At the HSE06 hybrid DFT level, neutral antisite P on the Ir sublattice (P(Ir)) in IrPTe (#198) (24-atom supercell, referenced to the pure elements) (remark: doubtful: it includes the strain energy of another functional's geometry) shows an E_form of 4.02 eV.

At the r2SCAN meta-GGA level, a neutral In vacancy defect (Vac(In)) (site 4 of 6) in In₂NP (#156) (36-atom supercell, referenced to the pure elements) shows an E_form of 4.44 eV.

At the r²SCAN-L level, neutral interstitial H (Hᵢ) in Ge₃HfPRh₆ (#187) (33-atom supercell, referenced to the pure elements) (remark: doubtful: it includes the strain energy of another functional's geometry) shows an E_form of 0.53 eV.

At the SevenNet-l3i5 (machine-learned potential) level, neutral antisite Ga on the As sublattice (Ga(As)) in AsGa₂N (#160) (28-atom supercell, referenced to the pure elements) shows an E_form of 1.02 eV.

At the DFT (PBEsol) level, a neutral Pt vacancy defect (Vac(Pt)) (next to 4 Al, 4 Mn and 4 Ti) in Al₂MnPdPt₂Ti₂ (#115) (32-atom supercell, referenced to the pure elements) shows an E_form of 2.96 eV.

According to HSE06 hybrid DFT, a neutral Nb vacancy in Sr2FeNbO6 (P21/c) (40-atom cell, from the pure elements) (remark: not the ground state; doubtful: it includes the strain energy of another functional's geometry) has an E_form of 16.09 eV.

At the DFT-LDA level, neutral antisite Zn on the Cd sublattice (Zn(Cd)) in CdS₂Se₂Zn₃ (#6) (32-atom supercell, referenced to the pure elements) (remark: doubtful: it includes the strain energy of another functional's geometry) shows an E_form of 0.00 eV.

According to r²SCAN+D3(BJ)-ATM, the neutral Cu self-interstitial (Cuᵢ) in Cu₂O₈Sr₅ (#139) (45-atom supercell, referenced to the pure elements) (remark: doubtful: it includes the strain energy of another functional's geometry) has an E_form of 0.92 eV.

According to DFT-LDA, a neutral Ge vacancy defect (Vac(Ge)) in AlCa₂GeP (#11) (30-atom supercell, referenced to the pure elements) (remark: doubtful: it includes the strain energy of another functional's geometry) has an E_form of 2.34 eV.

According to DFT-LDA, neutral antisite In on the Al sublattice (In(Al)) (site 1 of 2) in ordered In₀.₅Al₀.₅Sb (#160) (32-atom supercell, referenced to the pure elements) (remark: doubtful: it includes the strain energy of another functional's geometry) has an E_form of -0.03 eV.

According to PET-OMat-S (machine-learned potential), a neutral Ir vacancy defect (Vac(Ir)) in Ca₂Ir₃O₈ (#166) (26-atom supercell, referenced to the pure elements) has an E_form of 2.01 eV.

At the r2SCAN meta-GGA level, the neutral Bi self-interstitial (Biᵢ) in BiBr₆Li₂Na (#146) (40-atom supercell, referenced to the pure elements) shows an E_form of 2.55 eV.